DFT results

compound & space group & theory & remark & calculated bandgap energy [eV] & lab value \\
\hline
AuSeO3 & P-1 & an optimally tuned hybrid with spin-orbit coupling & - & 3.3 & - \\
CdSiAsP & Cc & HSE06 & - & 1.8 & - \\
MgZn2S3 & Cmc21 & HSE06 & - & 3.8 & - \\
La4Ga2O & I4/mmm & r²SCAN & - & 0.0 & - \\
Al31BC16Se8S8 & P1 & r2SCANh & - & 2.4 & - \\
Ra3SiO5 & I4/mcm & DD-r2SCANH with spin-orbit coupling & - & 5.8 & - \\
MgGa2SiN4 & I-42m & HSE06 & - & 4.2 & - \\
Ta4NbW4 & I4/mmm & r²SCAN & - & 0.0 & - \\
RbNdZnSe3 & Cmcm & HSE06 & 4f levels left out & 2.9 & - \\
Zn2In2O5 & R3m & DD-r2SCANH with spin-orbit coupling & - & 3.2 & Zn2In2O5 (phase not stated): band gap = 2.9 eV (3.6e+20 carriers per cm³) \\
BiCuOSe & P4/nmm & HSE06 & - & 1.1 & band gap = 0.8 eV (ZrSiCuAs type, approximate) \\
Na7Al2Sb5 & P21/m & G0W0 with spin-orbit coupling & - & 1.1 & - \\
NaInS2 & I-42d & evGW0 & - & 3.9 & NaInS2 (R-3m): band gap = 2.3 eV \\
Li2Ba4Cd3P6 & Cmcm & HSE06 & - & 1.1 & - \\
caledonite (Pb5Cu2(CO3)(SO4)3(OH)6) & - & HSE06 & - & 4.3 & - \\
orthorhombic CaTiO3 & Pnma & an optimally tuned hybrid & - & 4.2 & band gap = 3.4 eV (n-type) \\